Computed values

With r2SCAN+rVV10 on rev-vdW-DF2 geometries, we obtain for an ordered monolayer of the phosphonic acid C6H7O3P (R-PO(OH)2 → RPO3* + H2, R = phenyl) on Ni(111) (clean surface) (coverage 3.21 molecules nm⁻², 1 per surface cell) (remark: not checked against measurements; uncertain by about 0.2 μB) a spin moment of the ferromagnetic slab after coating minus that before of 0.3 μB per molecule.

With LDA, we obtain for tetragonal P42/nmc HfO2 with Mg and Nb substituting 6.25% and 12.5% of the cations, respectively (unstressed, disorder represented by a single Hf26Nb4Mg2O64 quasirandom cell) (remark: not checked against measurements; the tetragonal cell is distorted, and is tetragonal only on average; the cell is held, and may deform if free) an orientationally averaged ε∞ of 5.35.

Calculations on Ir at an interstitial site (Ir_i) in gallium nitride GaN (charge 0, spin 1/2, about Cs symmetry, nucleus: Ga with 2 N at 1.85 to 1.88 Å and 1 Ir at 2.21 Å, 2.21 Å from the atom with the most spin) with HSE yield an e²qQ/h for ⁶⁹Ga of 120 MHz, an EFG asymmetry parameter η of 0.14, a Voronoi spin population of the atom of -0.011 electrons, a site-projected net spin of s character (PAW sphere) of -0.002 electrons, a site-projected net spin of p character (PAW sphere) of -0.007 electrons and a Nd↑ − Nd↓ in the atom's PAW sphere of -0.001 electrons.

With DD-PBE0 on HSE06 geometries, we obtain for Zr incorporated on the La sublattice paired with F incorporated on the O sublattice (Zr_La–F_O) in hexagonal La2O3 in P-3m1 (charge -1, spin 1/2, on the O site with 6 La at a mean 2.73 Å, about C1 symmetry, nucleus: La with 7 O at 2.30 to 2.92 Å, 3.68 Å from the atom with the most spin) (remark: the cell is far too small for this state; the isotropic part lacks core polarization) a ¹³⁹La isotropic hyperfine coupling constant of 4.12 MHz and an anisotropic ¹³⁹La hyperfine coupling constant b (A∥ = a + 2b) of 7.16 MHz.

With HSE, we obtain for W incorporated on the Hf sublattice paired with Sr incorporated on the Hf sublattice (W_Hf–Sr_Hf) in hafnium zirconium oxide HfZrO4 in Pc (ordered phase of the alloy, minimum-energy defect configuration at each q) (remark: not checked against measurements) a ΔEf (q = 0) at a hydrostatic volume change ΔV/V0 = -1.5% of 181 meV, a ΔE_form (-2% biaxial strain, (001) plane, q = 0) of 292 meV, a ΔE^f (q = 0, σ ∥ [100], ε = -1%) of 52 meV and a ΔE^f (q = 0, σ ∥ [100], ε = +1%) of -68 meV.

With ωB97M-V/SMD//B3LYP-D4, we obtain for the second transition state in the aqueous cleavage of the Si-H bond of Si(SiH3)2(OH)-H (a cluster model of silicon) by F⁻ with NH4⁺ (3 further explicit waters, etchant at 1 mol/L, its parts already together, associative path; at this point: Si-H breaks and H transfer) a Si–H(leaving group) Wiberg bond index of 0.24, a partial charge on the central Si from IAO population analysis of 1.03 e and an IAO charge on the leaving H of -0.28 e.

With r2SCAN+rVV10, we obtain for a C atom (bonded to 3 H and C; one of 6 alike) of intact adsorbed Al(iPr)3 on OH-terminated α-cristobalite SiO2(101) bearing 4.9 single Si–OH groups per square nanometer (adsorbed at an areal density of 0.61/nm²) a shortest C–H bond length of 1.09 Å, a maximum bond distance r_max(C–H) of 1.10 Å, an internuclear distance of the carbon-carbon bond of 1.53 Å and a Δz above the uppermost heavy atom of the adsorbate-free surface of 1.2 Å.

With r2SCAN+rVV10//rev-vdW-DF2, we obtain for Si2H6* + Cl* → SiH3SiH2* + HCl* on Mo3Si(110) (Si termination, precovered with 8.9 Cl per nm²) (supercell area of 1.35 nm²) (remark: the same calculation in rev-vdW-DF2 missed its lab check on clean surfaces' barriers; the barrier may be too high, as the path starts above the reactants' lowest state; the surface itself rearranges; the layer rearranges into a higher form than its reference, and a lower one may exist; the clean surface was searched harder than the layer; it binds differently on the clean surface) a change in apparent activation energy relative to the clean surface, both measured from the gas phase of 4.07 eV.

With one-shot HSE06 on r2SCAN+rVV10 orbitals and geometries, we obtain for a freestanding (100)-oriented ZrO2 thin film 6 cation layers thick, cut from the ferroelectric orthorhombic Pca2_1 phase (Ps ∥ c, clean 1×2 surface supercell, 1 Y_Zr and 1 H_i per 51 Å² cell, placed in cation layer 2) (remark: the same calculation in r2SCAN+rVV10 missed its lab check; the doped film is only metastable; includes a move of the H to the surface; the doped film is only metastable with the dopants in the middle) a ΔE_seg of Y from the middle of the slab (favorable if < 0) of -1.153 eV per Y.

Calculations on an O vacancy with 2 N in place of 2 O beside it near the interface of orthorhombic HfO2(100) on amorphous SiO2 (within orthorhombic-phase HfO2 at a distance of 0.7 Å from interface 1) with TASK (remark: one site in one model; a metastable level in HSE06; involves a charge at which two N have bonded as N2 or its anion; the defect moves or rebonds away from this site; includes a wider rearrangement of the stack; the same calculation in HSE06 missed its lab check) yield a (+5/+4) charge transition level above the VBM of orthorhombic HfO2 of 0.95 eV, a (+3/+2) charge transition level above the VBM of orthorhombic HfO2 of 2.96 eV and a (+2/+1) charge transition level above the VBM of orthorhombic HfO2 of 4.53 eV.

With r²SCAN, we obtain for Ti on Hf's site next to interstitial N in monoclinic HfO2 in P21/c (net spin 0 μB at charge +1 and 1 μB at charge 0, in a metastable form at charge +1) (remark: one charge is never the lowest (negative U); such energies were too low in their lab check) a vertical emission energy for radiative capture of an electron by the defect in charge state +1 of 2.33 eV and an E_opt (vertical), electron photoionization to the conduction band from charge 0 of 4.51 eV.

With r²SCAN, we obtain for Ga_Zn-doped MgZnO2 (Pmc2_1, 3.12% of Zn sites, 6.6×10^20 cm^-3) (ordered alloy, periodic dopants in charge state q = 0, undoped lattice parameters from r2SCAN, w/o SOC) (remark: not checked against measurements) a Fermi level relative to the conduction band minimum of the undoped host at the same electron concentration with a jellium background of 0.754 eV.